Relaxed structures from a DFT study of SiH2CH3 adsorbed on Si-terminated NbSi2(10-12) precovered with 7.8 CH3 per nm²

They can include metastable forms and reference structures, such as a clean host or a free molecule. Learned potentials proposed many of the starting structures, and made any amorphous part.

A slab (C12H36Nb27Si60), relaxed in rev-vdW-DF2 with the first 45 atoms held:
135
Lattice="14.3393 0 0 -4.658 10.7008 0 0 0 25" pbc="T T F"
Si 10.837 1.617 6
Si 6.56 2.243 6.037
Si -0.275 5.184 6
Si 9.787 5.81 6.037
Si 2.952 8.751 6
Si -1.325 9.377 6.037
Si 13.782 0.504 6.487
Si 2.67 4.071 6.487
Si 5.897 7.638 6.487
Nb 8.364 0.541 6.881
Si 4.105 1.081 6.863
Nb 11.592 4.108 6.881
Si 7.332 4.648 6.863
Nb 0.479 7.674 6.881
Si 10.559 8.215 6.863
Nb 0.284 2.986 7.313
Nb 3.511 6.553 7.313
Nb 6.738 10.12 7.313
Nb 1.702 0.082 7.744
Nb 4.929 3.648 7.744
Nb 8.156 7.215 7.744
Si 9.119 3.031 7.763
Si -1.993 6.598 7.763
Si 1.234 10.165 7.763
Si 12.238 1.901 8.138
Si 1.126 5.468 8.138
Si 4.353 9.035 8.138
Si 6.803 2.023 8.588
Si 2.526 2.649 8.626
Si 10.03 5.59 8.588
Si 5.753 6.216 8.626
Si -1.082 9.157 8.588
Si 8.981 9.783 8.626
Si 9.748 0.911 9.076
Si -1.364 4.478 9.076
Si 1.863 8.045 9.076
Nb 4.331 0.947 9.47
Si 0.071 1.487 9.451
Nb 7.558 4.514 9.47
Si 3.298 5.054 9.451
Nb 10.785 8.081 9.47
Si 6.525 8.621 9.451
Nb 10.589 3.393 9.901
Nb -0.523 6.96 9.901
Nb 2.704 10.526 9.901
Si 5.087 3.434 10.298
Nb 0.905 4.071 10.318
Si 8.325 7.028 10.321
Nb 4.101 7.623 10.262
Si -2.799 10.57 10.344
Nb 12.025 0.499 10.38
Si 8.212 2.305 10.688
Si 11.458 5.875 10.692
Si 0.332 9.414 10.696
Si 1.727 6.633 11.14
Si 4.945 10.189 11.131
Si 5.933 6.017 11.2
Si 2.716 2.438 11.253
Si 12.829 3.061 11.253
Si 9.147 9.586 11.435
Si 5.731 1.354 11.724
Si 8.937 4.91 11.718
Si -2.183 8.507 11.859
Nb 0.324 1.399 11.983
Nb 3.541 4.955 11.988
Nb 6.711 8.496 11.956
Si 10.377 1.856 12.189
Si -0.703 5.52 12.162
Si 2.543 9.016 12.152
Nb 3.409 0.237 12.398
Nb 6.569 3.807 12.352
Nb 9.803 7.287 12.416
Nb 7.985 0.821 12.77
Nb 11.177 4.441 12.77
Si 4.328 7.411 12.839
Nb 0.176 8.003 12.836
Si 1.167 4.12 12.931
Si 4.252 2.739 13.143
Si 11.984 0.123 13.159
Si 7.469 6.269 13.217
Si -3.628 9.968 13.322
Si 8.855 3.175 13.556
Si -2.215 6.726 13.666
Si 4.981 9.643 13.693
Si 1.019 10.289 13.732
Si 2.127 6.403 13.759
H 11.818 2.756 14.209
Si -0.031 2.558 14.321
H -1.694 4.409 14.435
H 3.033 0.788 14.51
C 3.533 1.796 14.648
H 9.431 7.272 14.621
C 12.609 3.338 14.732
H 7.797 0.975 14.834
C 8.447 6.744 14.824
C 6.717 0.659 15.011
H 2.715 2.439 14.991
H -0.071 8.043 14.993
C 12.225 0.257 15.079
C 0.52 8.977 15.176
C -3.68 9.691 15.219
H 6.209 1.595 15.271
H 7.842 7.501 15.345
H 13.185 0.666 15.402
C 9.355 3.511 15.393
H 11.412 0.843 15.533
H 4.251 1.666 15.467
H 8.7 5.93 15.513
H -2.782 9.139 15.524
H 7.497 9.931 15.467
H 10.085 4.319 15.564
C 2.429 6.032 15.621
C -1.996 6.638 15.593
H 9.78 9.137 15.57
C 4.885 9.267 15.584
H 3.08 5.151 15.726
H -3.665 10.664 15.726
H 9.79 2.582 15.792
H 12.354 3.337 15.803
H -1.138 5.982 15.816
H 1.383 8.674 15.783
H 3.876 8.885 15.805
H -0.155 9.6 15.787
H 6.831 0.041 15.911
H 5.611 8.496 15.889
H 8.446 3.748 15.968
C 0.612 2.481 16.14
H 1.478 5.842 16.143
H 11.444 6.2 16.053
H 2.927 6.881 16.116
H -1.805 7.601 16.083
H 5.046 10.168 16.194
H 1.488 1.859 16.347
H 0.839 3.508 16.473
H -0.214 2.114 16.769
